DFT results

Within r²SCAN+rVV10, neutral v_Al (site 3 of 3) in ordered In0.2Ga0.2Al0.6N (space group Cm, no. 8) (30-atom cell) is found to have a total spin moment per cell of 3 μ_B and a highest spin magnetic moment among all atomic sites of 0.571 μ_B.
Sb_Sn in Na2CoSnO4 (sodium cobalt tin oxide) (space group P2/m, no. 10) (1 in 4) was studied in DFT-r2SCAN, where its total spin moment per cell equals 11.06 μ_B and its highest spin magnetic moment among all atomic sites equals 2.494 μ_B.
Within r²SCAN+rVV10, neutral v_F in TlNiGaF6 (thallium nickel gallium fluoride) (space group P312, no. 149) (27-atom cell) is found to have a total spin moment per cell of 5 μ_B and a highest spin magnetic moment among all atomic sites of 1.755 μ_B.
Neutral Pb_Cr in K2PbCr2O8 (potassium lead chromium oxide) (space group R-3m, no. 166) (26-atom cell) was studied in DFT-HSE06, where its total spin moment per cell equals 2 μ_B and its highest spin magnetic moment among all atomic sites equals 0.387 μ_B.
Te_Cl in Ba2NCl (space group R-3m, no. 166) (1 in 7) was studied in DD-PBE0, where its total spin moment per cell equals 1 μ_B and its highest spin magnetic moment among all atomic sites equals 0.177 μ_B.
V substituting for Bi in Bi4Si3O12 (space group I-43d) (1 in 8) was studied in DFT-r2SCAN, where its total spin moment per cell equals 2 μ_B and its highest spin magnetic moment among all atomic sites equals 1.615 μ_B.
Tl_Hg in AlGaHgS3Se (space group P1, no. 1) (1 in 5) was studied in DFT (LDA) (remark: doubtful), where its total spin moment per cell equals 0.303 μ_B and its highest spin magnetic moment among all atomic sites equals 0.046 μ_B.
Neutral v_At (next to 3 K and 3 Rb) in KRb2At3 (space group P-3m1, no. 164) (24-atom cell) was studied in DFT (LDA) (remark: doubtful), where its total spin moment per cell equals 0.000 μ_B and its highest spin magnetic moment among all atomic sites equals 0.000 μ_B.